Calculated properties

* amorphous Al2O3 with a surface OH density of 7.2 nm⁻², C atom (bonded to 2 H, C and P) of intact adsorbed BuPO3H2, at a coverage of 0.45/nm²: r²SCAN ΔSCF on r²SCAN+rVV10 geometries (remark: not checked against measurements; one small patch, and a learned potential made the glass; the surface is metastable, as it has a lower form) core-level C 1s binding-energy shift (relative to C bonded to 2 H, C and P in gaseous BuPO3H2) -0.16 eV, initial-state part of the C 1s shift (relative to C bonded to 2 H, C and P in gaseous BuPO3H2) 0.52 eV, final-state (screening) part of the C 1s shift (relative to C bonded to 2 H, C and P in gaseous BuPO3H2) -0.68 eV
* clean rutile TiO2(110), C atom (in C2H6N; bonded to 3 H and N; one of 2 alike) of reacted Hf(NMe2)4 (split into C6H18HfN3 (on O and Ti) and C2H6N (on Ti)), at a coverage of 0.87/nm²: HSE06 ΔSCF on r²SCAN+rVV10 geometries (remark: not checked against measurements; other products may be lower) core-level C 1s binding-energy shift (relative to C bonded to 3 H and N in gaseous Hf(NMe2)4, a mean over 8 such atoms) 0.30 eV